{"formula": "hydroxylated α-Al2O3(0001), with 15.3 bridging OH per nm²", "case": "Ga atom (bonded to 3 C, and to O of the surface) of intact adsorbed GaEt3, coverage 0.73 per nm²", "xc": "PBEsol ΔSCF on r2SCAN+rVV10 geometries", "remark": "not checked against measurements", "core-level Ga 2p3/2 binding-energy shift (relative to Ga bonded to 3 C in gaseous GaEt3) [eV]": -2.11}
{"formula": "amorphous InGaZnO4 of low density (5.53 g/cm³)", "case": "O atom (bonded to 1 Ga and 3 Zn; to 1 Ga and 2 Zn without the defect; 3.71 Å from the defect) at an O vacancy holding one H (charge -1; as H on metal; the missing O was bonded to 1 Ga and 2 Zn; nearest metals Ga at 1.6 Å, Zn at 2.4 Å, Zn at 2.8 Å, Zn at 3.3 Å and Ga at 3.3 Å)", "xc": "HSE06 on r2SCAN geometries", "remark": "such values missed their lab check; a learned potential made the glass; metals trap two of the electrons, and in HSE06 such forms are almost never as stable as charge +1", "¹⁷O C_Q [MHz]": 3.93}
{"formula": "atomic H adsorbed on Ru(0001), with a quarter layer of O in hcp hollows (2×2)", "case": "areal density of adsorbates: 0.99 nm⁻²", "xc": "RPBE", "remark": "not checked against measurements", "electronic adsorption energy ΔE_ads, exothermic negative [eV]": -2.50, "adsorption energy referenced to half a gas-phase H₂ molecule [eV]": -0.21}
{"formula": "O-site F dopant in amorphous InGaZnO (In/Ga/Zn = 10/1/1)", "case": "oxygen site, original nearest neighbors: Zn 2.03 Å, In 2.13 Å, In 2.16 Å, In 2.37 Å", "xc": "DFT-HSE06", "remark": "a learned potential made the glass; not checked against measurements; one site in one model", "reaction energy for filling the oxygen vacancy with ½F₂ (charge state 0 → +1, Fermi level at the CBM, negative if favorable) [eV]": -4.25, "reaction energy for filling the oxygen vacancy with ½F₂ (charge state +2 → +1, Fermi level at the CBM, negative if favorable) [eV]": -3.73}
{"formula": "Si", "sg": "Fd-3m", "case": "Mg_i at the 30° Shockley partial, Burgers vector 1/6⟨112⟩, line along ⟨110⟩, glide plane (111), core structure: glide set, with its core atoms paired along the line, one defect per 15.4 Å of line", "xc": "dielectric-dependent r2SCAN hybrid on r2SCAN geometries", "remark": "the same calculation in r2SCAN missed its lab check", "defect–dislocation interaction energy at E_F = E_g/2 above the VBM, attraction counted as positive, charge +1 at the core and +2 in bulk [eV]": 1.03}
{"formula": "gas-phase reaction e + NiHBr → NiBr + H⁺ + 2e", "xc": "CCSD(T)//ωB97X-D3(BJ)", "remark": "not checked against measurements", "thermodynamic threshold energy at 0 K [eV]": 15.91}
{"formula": "the gas-phase dissociation GaBr3(NHMe2) → GaBr3 + HNMe2", "xc": "PBE0-D3(BJ)//ωB97X-D3(BJ)", "remark": "not checked against measurements", "bond dissociation energy (BDE) at 0 K [eV]": 1.53}
{"formula": "GaAs", "sg": "F-43m", "case": "As vacancy at the As core of the 30° Shockley partial, Burgers vector 1/6⟨112⟩, line along ⟨110⟩, glide plane (111), core structure: glide set, with its core atoms paired along the line, one defect per 16.0 Å of line", "xc": "HSE06 on r2SCAN geometries", "remark": "the same calculation in r2SCAN missed its lab check in Si; includes the potential of a charged line, which depends on the cell", "dislocation binding energy for a Fermi level 0.12 eV above the valence band maximum, positive if attractive [eV]": 1.14, "dislocation binding energy for a Fermi level 0.93 eV above the valence band maximum, positive if attractive [eV]": 1.98}
{"formula": "bare Co(0001)", "case": "surface Co atom (bonded to 9 Co, and to N of the adsorbate; level with the adsorbate-free surface's top heavy atom; one of 2 alike) beside reacted NF3 (split into N (on Co) and 3 × F (on Co)), coverage 1.19 per nm²", "xc": "r2SCAN+rVV10", "remark": "other products may be lower", "Co-Co bond length (min) [Å]": 2.37, "longest Co-Co bond distance [Å]": 2.70, "length of the Co-N bond to the adsorbed species [Å]": 1.76}
{"formula": "aqueous cleavage of the Al-N bond of [Al(OH)3-NH2]⁻ (a cluster model of AlN in an alkali) by H2O2 (keeping its O-O bond)", "case": "extra explicit waters: 3, etchant: 1 M, path: new group binds to the metal first", "xc": "r2SCAN-D4/SMD//B3LYP-D4", "remark": "this method missed its lab check; the change with temperature is unreliable; the metal has fewer neighbors than in many solids, so may react far more easily than its film; the metal may hold too few waters; ωB97M-V's barriers on metals are below measured ones", "log₁₀(k_TST/s⁻¹) per bond (80 °C, [etchant] = 1 M)": 7.0}
{"formula": "2H-MoS2", "sg": "P63/mmc", "case": "I on S's site", "xc": "DFT-HSE06", "remark": "this method missed its lab check", "donor level (+/0) above E_v [eV]": 0.93, "donor level (+/0) below E_c [eV]": 0.51}
{"formula": "one Hf atom on free-standing monolayer 1H-MoSe2 with one Mo vacancy", "xc": "RPBE on r2SCAN+rVV10 geometries", "remark": "the same calculation in r2SCAN+rVV10 missed its lab check", "E_ads at the most favorable site, referenced to the isolated atom, positive for binding [eV]": 11.78, "energy at the penetration transition state, referenced to the free atom [eV]": -5.43, "most favourable site energy, adatom on the perfect sheet taken as zero [eV]": -10.31, "transition-state energy for passing through the sheet, relative to an adatom on the pristine sheet [eV]": -3.96}